PBEsol run on AuPt2CoGe2 (P-6m2, no. 187) finished: density = 14.85 g/cm³, mean distance to the nearest neighbour = 2.543 Å, lattice constant a = 4.290 Å, lattice constant c = 5.552 Å, mean distance from the Au site to its 3 nearest neighbours = 2.477 Å
r2SCAN run on Ba3InO (Pm-3m, no. 221) finished: volume = 33.3 Å³/atom
PBEsol+DMFT run on GeTiSe3 (R-3) finished: largest lasting moment of a d shell in the paramagnet = 0.440 μB, largest instantaneous moment of a d shell = 1.552 μB, mass enhancement of the quasiparticles = 1.479
PBEsol run on Rh5Co (P-3m1, no. 164) finished: lattice constant a = 2.653 Å, lattice constant c = 12.86 Å, density = 12.14 g/cm³, mean distance to the nearest neighbour = 2.602 Å, shortest distance from Rh to its first shell of neighbours = 2.550 Å, longest distance from Rh to its first shell of neighbours = 2.688 Å
LDA run on URh2Ge2 (I4/mmm, no. 139), uniaxial [100] strain of +0.8% finished: volume = 16.5 Å³/atom
PBEsol run on NiGeO2 (P1), at 2 GPa finished: longest distance from O to its first shell of neighbours = 2.056 Å, change in volume = -7.513 %
HSE06+D3 run on ordered Mo0.5W0.5S1.75Te0.25 (P3m1, no. 156), uniaxially strained by +1.6% along [11-20], zero transverse strain finished: mean distance to the nearest neighbour = 2.414 Å, shortest distance from Mo to its first shell of neighbours = 2.374 Å, longest distance from Mo to its first shell of neighbours = 2.675 Å
HSE06 run on CuCoRhF6 (P312, no. 149), uud state finished: largest spin moment on one atom = 2.771 μB